DFT results

According to r2SCAN, a Ga atom (bonded to 4 O; 3.65 Å from the defect) at interstitial H (charge +1; as a hydroxyl; nearest metals In at 2.7 Å, Zn at 2.8 Å, In at 2.8 Å, In at 3.1 Å and In at 3.1 Å) in a-InGaZnO$_{4}$ (cooling rate 270 K/ps) (remark: such values missed their lab check; a learned potential made the glass; includes a lasting rearrangement of the glass) has a quadrupole coupling C_Q of ⁷¹Ga of 17.2 MHz and a field-gradient asymmetry η of 0.26.